Computed values

formula, symmetry, theory, remark, result
Ba2Rh3IrSn4, "P-4m2, tetragonal", r2SCAN meta-GGA, -, unscreened free-electron (Drude) plasma energy 3.45 eV; lowest principal unscreened plasma frequency 1.76 eV; ħω of the lowest plasmon 11.60 eV; plasmonic FOM (−Re ε/Im ε) at 633 nm 0.17; solar absorptance of an opaque sample 40 %; visible light transmittance of a 10 nm film 33 %
Mg3Au2Ge, P4/mmm, r2SCAN meta-GGA, -, width of the hyperbolic region 0.00 eV; avg. Im ε_inter for λ from 800 to 2500 nm 38
Rb3HIBr, "C2/m, monoclinic", r2SCAN+rVV10, -, hole effective mass along [010] 0.79 mₑ; hole mass parallel to the c-axis 4.3 mₑ
YZnSi, "P63/mmc, hexagonal", r2SCAN meta-GGA, -, reflection dip wavelength λ_dip 410 nm; reflectivity at the dip wavelength 40 %
Ti5MoZn4, P4/mmm, r2SCAN meta-GGA, "metallic, and in good metals electrons carry most of the heat", "Pugh's ductility index (B/G) 2.42; longitudinal acoustic velocity 5.51 km/s; transverse sound velocity 2.85 km/s; average speed of sound 3.19 km/s; Debye temperature TD 380 K; κph,min 1.0 W/m-K"
SrPt2AlGe, P4/nmm, r2SCAN meta-GGA, -, number of electrons in occupied 5d states per Pt atom 9.1; barycentre of the filled part of the Pt 5d band referenced to the Fermi energy -3.79 eV; number of electrons in occupied 3p states per Al atom 2.2; barycentre of the filled part of the Al 3p band referenced to the Fermi energy -3.49 eV; number of electrons in occupied 4s states per Ge atom 1.6; barycentre of the filled part of the Ge 4s band referenced to the Fermi energy -9.16 eV
dichlorodifluoromethane, "Fdd2, orthorhombic", r2SCAN+rVV10, -, number of electrons in occupied 2p states per C atom 1.4; centre of gravity of the occupied C 2p states with respect to the top of the valence band -6.72 eV; number of electrons in occupied 3p states per Cl atom 5.0; centre of gravity of the occupied Cl 3p states with respect to the top of the valence band -1.31 eV; number of electrons in occupied 2p states per F atom 5.3; centre of gravity of the occupied F 2p states with respect to the top of the valence band -4.75 eV
ScMg2Ag2, "Cmmm, orthorhombic", r2SCAN meta-GGA, -, g(EF) 0.47 per eV per atom
LaBiO3, "R-3, rhombohedral", r2SCAN meta-GGA, -, ⟨V_Bader⟩(La) 19.7 Å³; ⟨V_Bader⟩(Bi) 21.1 Å³; ⟨V_Bader⟩(O) 15.2 Å³
Ca3Ni6Pd2Pt, "R-3m, rhombohedral", r2SCAN meta-GGA, -, average Bader charge of Ca 1.34 e; average Bader charge of Ni -0.27 e; average Bader charge of Pd -0.57 e; average Bader charge of Pt -1.27 e
vanadium(III) sulfide, "C2/c, monoclinic", r2SCAN meta-GGA, -, volume per atom 17 A^3/atom
Ba4PbSe5, "I4, tetragonal", HSE06 hybrid DFT, -, calculated VBM–CBM gap 2.9 eV
Cu3Ti3S8, "R-3m, rhombohedral", r2SCAN meta-GGA, -, heat of formation -1.1 eV/atom
Ca3CrN4, "Pbca, orthorhombic", r2SCAN meta-GGA, -, "Eg (r2SCAN, no SOC) 1.89 eV"
aluminum phosphite, "P63/m, hexagonal", r2SCAN meta-GGA, -, minimum H–P interatomic distance 1.39 Å; minimum P–O interatomic distance 1.51 Å; minimum Al–O interatomic distance 1.82 Å
RbCr3S3, "P63/m, hexagonal", r2SCAN + spin-orbit coupling, -, MCA constant -0.32 MJ/m³; anisotropy energy E_ani -0.10 meV per magnetic atom